Simulation summary

Formula, Space group, System, Functional, Remark, Result
4H-SiC, P63mc, "P on Si's site next to S on C's site, 4H polytype, charge +1, on the Si site with 4 C at 1.88 to 1.89 Å and the C site with 4 Si at 1.88 to 1.90 Å, atom: S with 3 Si at 2.14 to 2.15 Å and 1 P at 2.63 Å, part of the defect", HSE06 ΔSCF on r2SCAN geometries, "such values missed their lab check, which had only other elements", S 2p core-level binding energy shift relative to substitutional S on the C site in charge state +2 -1.28 eV
cubic diamond (C), -, "defect pair of a S substitutional and a Mg substitutional, charge -2, atom: S with 4 C at 1.75 to 1.94 Å and 1 Mg at 2.18 Å, part of the defect", r2SCAN ΔSCF, "such values missed their lab check, which had only other elements; one k-point can split like atoms by about 0.3 eV", S 2p core-level binding energy shift relative to substitutional S on the C site in charge state +2 -7.36 eV; initial-state contribution to the S 2p core-level shift relative to substitutional S on the C site in charge state +2 -7.33 eV; final-state screening term in ΔEB(S 2p) relative to S_C(q = +2) -0.03 eV